First-principles data

We ran r2SCAN+rVV10 on CaAtF (space group P4/nmm) and found that its electron mass (in the ab plane) is 0.24 m_e and its electron mass (along c) is 0.31 m_e.

We ran r2SCAN+rVV10 on C<sub>12</sub>H<sub>16</sub>N<sub>2</sub>O<sub>4</sub> (space group P-1) and found that its electron mass (at 2° from a) is 10 m_e and its electron mass (at 12° from c) is 18 m_e.

When the thallium gallium iodide TlGa<sub>2</sub>I<sub>3</sub> (space group I4/mmm) is calculated with r2SCAN+rVV10, the electron mass (in the ab plane) is 0.34 m_e and the electron mass (along c) is 0.38 m_e.

We ran r2SCAN+rVV10 on CoH4C6O3 (space group P-1) and found that its electron mass (at 2° from a) is 5.2 m_e and its electron mass (at 2° from the normal to the ac plane) is 12 m_e.